Calculations on Co at the Cu position (CoCu) in Ag2CuSe4Sn (I-4) (1 of 4 replaced) with r2SCAN yield a substitution energy of -0.34 eV.
Calculations on Se at the Br position (SeBr) (next to 3 Sc and 1 Y) in BBr5Sc2Y2 (C2/m) (1 of 15 replaced) with HSE06 yield a substitution energy of -0.45 eV.
Calculations on Sb at the Mg position (SbMg) in magnesium orthosilicate (Fd-3m) (1 of 16 replaced) with PBEsol yield a substitution energy of 7.42 eV.
Calculations on P at the Se position (PSe) in Pb3SeZr5 (P63/mcm) (1 of 4 replaced) with PBEsol yield a substitution energy of -0.40 eV.
Calculations on Ir substituting for Ru (6-fold site) in Sc4Ru7Ge6 (Im-3m) (1 in 14) with LDA yield a substitution energy of -0.65 eV.
With MACE-MPA-0 (machine-learned potential), we obtain for Pb at the Ga position (PbGa) (site 5 of 7) in AlGa7Se4Te4 (P3m1) (1 of 21 replaced) (remark: doubtful: it includes the strain energy of another functional's geometry) a substitution energy of 0.81 eV.
Calculations on Al substituting for Zn in Mg3Zn2 (C2/m) (1 in 12) with r2SCAN+SOC (remark: doubtful: it includes the strain energy of another functional's geometry) yield a substitution energy of 0.32 eV.
Calculations on F substituting for O (next to 6 Ba) in Ba3NiO5 (I4/mcm) (1 in 20) with HSE06 (remark: doubtful: it includes the strain energy of another functional's geometry) yield a substitution energy of -3.97 eV.
Calculations on Cu substituting for Fe (site 2 of 2) in Mn3Fe4 (R3) (1 in 20) with r2SCAN+rVV10 (remark: doubtful: the cells may differ in a second way, such as a distortion that only some of them made, so their differences needn't come from the stated change) yield a substitution energy of -2.74 eV.
With HSE06, we obtain for Pt substituting for Sn in stannite Cu2CdSnS4 (I-42m) (1 in 5) (remark: doubtful: it includes the strain energy of another functional's geometry) a substitution energy of 2.54 eV.
With HSE06, we obtain for Mn at the Fe position (MnFe) in FeRbS2 (Immm) (1 of 8 replaced) (remark: doubtful: it includes the strain energy of another functional's geometry) a substitution energy of 0.35 eV.
With HSE06, we obtain for Bi at the vanadium position (Bi_V) in A15 PtV3 (1 of 24 replaced) (remark: doubtful: the cell isn't fully relaxed) a substitution energy of 2.13 eV.
With vdW-DF2, we obtain for Si at the Al position (SiAl) in AlCrIn2O6 (R3) (1 of 4 replaced) (remark: doubtful: it includes the strain energy of another functional's geometry) a substitution energy of 3.27 eV.
Calculations on Cl at the Se position (ClSe) (next to 1 In and 2 Sb) in Ba2InSbSe5 (P21) (1 of 20 replaced) with SevenNet-l3i5 (machine-learned potential) yield a substitution energy of -0.84 eV.
With HSE06, we obtain for In at the Mg position (InMg) in Ag2MgSe4Te (Imma) (1 of 4 replaced) a substitution energy of 1.19 eV.
With HSE06, we obtain for Li at the Ga position (LiGa) in GaHfNi (P-62m) (1 of 9 replaced) (remark: doubtful: it includes the strain energy of another functional's geometry) a substitution energy of 1.79 eV.
With PET-OMat-S (machine-learned potential), we obtain for Cd at the Mg position (CdMg) in AgGaMgPt (F-43m) (1 of 8 replaced) a substitution energy of 1.03 eV.
Calculations on Ge at the Si position (GeSi) in GaSiTi6 (P-6m2) (1 of 6 replaced) with SevenNet-l3i5 (machine-learned potential) yield a substitution energy of 0.01 eV.
Calculations on V substituting for Nb in fergusonite LaNbO4 (C2/c) (1 in 4) with HSE06 (remark: doubtful: it includes the strain energy of another functional's geometry) yield a substitution energy of 1.03 eV.
Calculations on Zn substituting for Ga (site 2 of 3) in La2NiGa8 (Cmmm) (1 in 24) with HSE06 (remark: doubtful: it includes the strain energy of another functional's geometry) yield a substitution energy of 0.29 eV.
With r2SCAN, we obtain for Y at the In position (YIn) in alpha-copper indium diselenide (1 of 8 replaced) a substitution energy of -2.54 eV.
Calculations on Si at the As position (SiAs) in AsGa4N3 (Pm) (1 of 4 replaced) with HSE06 (remark: doubtful: it includes the strain energy of another functional's geometry) yield a substitution energy of 1.02 eV.
Calculations on Cl substituting for Te (next to 4 Hg) in HgZnTe2 (P3m1) (1 in 16) with SevenNet-0 (machine-learned potential) yield a substitution energy of -0.84 eV.
With PBEsol, we obtain for In substituting for Au (site 2 of 3) in La2Au4AgGa3 (C222) (1 in 12) a substitution energy of 0.28 eV.